Calculated properties

- Ti(0001) with adsorbed H2S and no other surface species or termination layer, coverage 0.84 × 10¹⁴ cm⁻², molecular state: r2SCAN+rVV10 (remark: the slab's magnetism is unchecked; the slab's magnetism is probably much exaggerated; at best metastable, as a reacted form is lower in r2SCAN+rVV10; some Bader basins are ill defined) total Bader charge summed over the adsorbate atoms, net of nuclear charge -0.53 e
- BMe3 adsorbed on hydroxylated monoclinic ZrO2(-111), with 4.5 bridging OH per nm², coverage 0.75 × 10¹⁴ cm⁻², molecular state: r2SCAN+rVV10 (remark: a bond of the surface opens) total Bader charge summed over the adsorbate atoms, net of nuclear charge -0.01 e, ΔE_vac on adsorption 0.04 eV
- Ti(CH3CH(CH3)OH)(CH3CH(CH3)O)N adsorbed on N/Ti-terminated TiN(100): rev-vdW-DF2 q_Bader(ads) -0.24 e, change in work function due to adsorption of one adsorbate per 1.34 nm² -0.43 eV, wavenumber of the stiffest harmonic adsorbate mode 3020 1/cm
- Al(tBu)3 adsorbed on bare Cu(111), coverage 0.67 per nm², intact: r2SCAN+rVV10 total Bader charge summed over the adsorbate atoms, net of nuclear charge -0.09 e, adsorbate-induced work function change -0.39 eV
- benzotriazole adsorbed on Ir(111), with a quarter layer of O in fcc hollows (2×2), coverage 0.98 per nm², intact: r2SCAN+rVV10 total Bader charge summed over the adsorbate atoms, net of nuclear charge 0.12 e, adsorbate-induced work function change -1.56 eV
- CHCHCHCHCHO on the (0001) surface of cobalt: rev-vdW-DF2 q_Bader(ads) -1.16 e, change in work function due to adsorption of one adsorbate per 0.85 nm² -0.62 eV, wavenumber of the stiffest harmonic adsorbate mode 3056 1/cm
- SiBrN(CH3)2/C54-TiSi2(111) (Si-terminated): rev-vdW-DF2 q_Bader(ads) -0.41 e, change in work function due to adsorption of one adsorbate per 1.36 nm² -0.56 eV, wavenumber of the stiffest harmonic adsorbate mode 3009 1/cm
- SiHMe3 adsorbed on bare β-Ga2O3(010), coverage 0.73 × 10¹⁴ cm⁻², molecular state: r2SCAN+rVV10 (remark: the surface is metastable, as it has a lower form; at best metastable, as a reacted form is lower in r2SCAN+rVV10) total Bader charge summed over the adsorbate atoms, net of nuclear charge 0.15 e, ΔE_vac on adsorption -0.93 eV